First-principles data

When the transition state of the gas-phase silylation Ru(CH3)Cp(CO)2 + SiH4 → Ru(SiH3)(CH3)(CO)2 + CpH (singlet path) is calculated with ωB97X-D3(BJ), the bond-breaking Ru···C distance is 2.27 Å, the Mayer bond order for the Ru-C bond being cleaved is 1.17, the bond-breaking H···Si distance is 2.39 Å, the Mayer bond order for the H-Si bond being cleaved is 0.07, the d(Ru–Si) of the forming bond is 2.37 Å and the BO_Mayer(Ru–Si) of the forming bond is 0.90. We ran transition-state theory on r2SCAN+rVV10 on the reaction Si-H* + TaCl5 → Si-TaCl4* + HCl (ligand exchange on a hydrogen-ended surface) on H-terminated Si(100)-(2×1) with one H per dimer atom (in-plane supercell area of 1.18 nm²) (remark: not checked against measurements) and found that its log10 of the barrier-crossing rate in s⁻¹ per vacant site from the gas phase at 100 °C and 1 Torr is -7.3, its log10 of the barrier-crossing rate in s⁻¹ per vacant site from the gas phase at 200 °C and 1 Torr is -5.6, its log10 of the barrier-crossing rate in s⁻¹ per vacant site from the gas phase at 300 °C and 1 Torr is -4.4, its log10 of the barrier-crossing rate in s⁻¹ per vacant site from the gas phase at 400 °C and 1 Torr is -3.5, its lg(k/s⁻¹) for passage over the barrier from the adsorbed state at 100 °C is -4.8 and its lg(k/s⁻¹) for passage over the barrier from the adsorbed state at 200 °C is -1.0. We ran r2SCAN-D4//ωB97X-D3(BJ) on the gas-phase ion-pair formation e⁻ + CH2Br → CH2⁺ + Br⁻ + e⁻ (remark: not checked against measurements) and found that its thermodynamic threshold (T = 0 K) is 10.67 eV. When scission of surface-bound CH$_3$OH into surface-bound CH$_3$ and OH on the Al/Ir termination of IrAl(110) is calculated with optB88-vdW//rev-vdW-DF2 (remark: not checked against measurements), the reaction energy at infinite separation of the adsorbed species is -0.56 eV. When the reaction SiICH3* → SiCH3* + I* on Si-terminated NbSi2(10-12) is calculated with rev-vdW-DF2, the breaking Si-I bond distance at the TS is 2.89 Å, the imaginary frequency of the transition state (magnitude, rigid slab) is 35 cm⁻¹, the net Bader charge on the adsorbate in the activated complex is -0.23 e and the ZPVE correction to the forward barrier height is -0.01 eV. We ran HSE06 ΔSCF on r2SCAN geometries on an O atom (neighbours Zn at 1.88 Å (which has 4 O), In at 2.07 Å (5 O), In at 2.13 Å (5 O); 2.49 Å from the defect) at interstitial H (charge -1; as H on metal; nearest metals Zn at 1.6 Å, In at 2.1 Å, In at 3.1 Å, In at 3.6 Å and Zn at 3.6 Å) in amorphous In-Zn oxide (In:Zn = 2:1) (remark: not checked against measurements; a learned potential made the glass; usually not the lowest form at this charge; without the cell's charged background, about 0.2 eV higher per unit of positive charge) and found that its O 1s core-level binding energy shift relative to the O average in the defect-free film is -0.38 eV. When tetragonal P42/nmc HfO$_2$ with N occupying 3.12% of anion sites and compensating V_O on 1.56% of O sites (epitaxially constrained to the polar phase's 0% biaxially strained (111) plane, in its own most stable orientation, Hf$_{32}$O$_{61}$N$_2$ cell) is calculated with r2SCAN+rVV10 (remark: not checked against measurements; the tetragonal cell is distorted, and is tetragonal only on average), the mean optical dielectric constant is 4.83. We ran r2SCAN+rVV10 on 1,4-di-tert-butyl-1,4-diazabutadiene adsorbed on bare Cu(111) (non-dissociative adsorption, θ = 0.67 nm⁻²) and found that its net QTAIM charge of the adsorbate is -0.91 e and its Φ(with adsorbate) − Φ(without adsorbate) is -1.01 eV. When e + SiF(NH$_2$) → F + Si(NH$_2$)+ + 2e (dissociative ionization, gas phase) is calculated with ωB97M-V//ωB97X-D3(BJ) (remark: not checked against measurements), the thermodynamic threshold (T = 0 K) is 13.02 eV. We ran r2SCAN+rVV10 on wurtzite AlN with Zr on 6.25% of the cation sites and compensating vacancies on 2.08% of the cation sites (stress-free, one quasi-random Al44Zr3N48 cell, uniform polarization reversal through the layered hexagonal structure) (remark: this method missed its lab check; real films switch at far lower fields) and found that its intrinsic coercive field for forward switching, from the steepest slope of the energy path is 23.7 MV/cm and its intrinsic coercive field from the maximum slope of the switching path, backward is 23.8 MV/cm. When MoHCp adsorbed on Mo(110) is calculated with rev-vdW-DF2 (remark: this method missed its lab check), the ΔE$_f$ (vs. Mo(s), CH$_4$(g), H$_2$(g)) is 3.90 eV. When the gas-phase dissociative ionization e⁻ + MePO3H2 → CH3P(O)OH⁺ + OH + 2 e⁻ (parent molecule: methylphosphonic acid) is calculated with ωB97M-V//ωB97X-D3(BJ) (remark: not checked against measurements), the thermodynamic threshold (T = 0 K) is 12.58 eV.